Q: What does DFT (r2SCAN) give for Co4Ge (space group #87)?
A: The formation energy is 0.04 eV/atom.